Simulation summary

Calculations on Ba₂Mn₂Sb₂O (P6₃/mmc) (+2% equibiaxial strain in (0001)) with AM05 yield a mean density of states in a window of roughly ±0.4 eV centred on EF of 0.455 states/eV per atom, a spin polarization P close to the Fermi level of -47.57 % and a maximum atom-resolved spin moment of 4.219 μB.
With PET-OMAD-S (machine-learned potential), we obtain for BaAuAs (P63/mmc) a heat of formation of -0.91 eV atom⁻¹.
Calculations on ordered In₀.₅Ga₀.₅AlO₃ (R3) (+0.8% equibiaxial strain in (0001)) with DFT (PBE) yield a unit-cell edge length a of 5.124 Å, a cell parameter along the c axis of 13.51 Å, a mass per unit volume of 5.426 g/cc, an average nearest-neighbor distance of 1.947 Å, a shortest In–neighbor distance in the first coordination shell of 2.106 Å and a longest In–neighbour distance in the first coordination sphere of 2.297 Å.
With DFT (PBEsol), we obtain for ordered Zn₀.₅Hg₀.₅Se₀.₇₅Te₀.₂₅ (Pm) (uniaxial strain ∥ [100]: -2.4%) a unit-cell edge length a of 6.838 Å, a unit-cell parameter b of 4.241 Å, a cell parameter along the c axis of 7.335 Å, a mass per unit volume of 6.998 g/cc, an average nearest-neighbor distance of 2.532 Å and a shortest Te–neighbor distance in the first coordination shell of 2.595 Å.
With DFT (PBEsol), we obtain for SiGe (Ama2) (-2% uniaxial strain along [010]) (remark: doubtful: the gap is so narrow that the bands may be crossed or inverted) a calculated min. direct gap of 0.182 eV.
Calculations on ordered InP₀.₅Sb₀.₅ (R3m) (at 2 GPa) with DFT (PBEsol) yield a mean density of states in a window of roughly ±0.2 eV centred on EF of 0.046 states/eV per atom.
Calculations on Sc₂SeTe₂ (R-3m) with SevenNet-0 (machine-learned potential) (remark: doubtful: it includes the strain energy of another functional's geometry) yield a heat of formation of -1.39 eV atom⁻¹.
Calculations on Ca₃Ga (Fm-3m) with SevenNet-l3i5 (machine-learned potential) yield an incompressibility of 26 GPa.